Calculated properties

Calculations on Ta2TiW2C5 [R3m, rhombohedral] with SevenNet-l3i5 (machine-learned potential) yield an energy of formation of -0.39 eV per atom.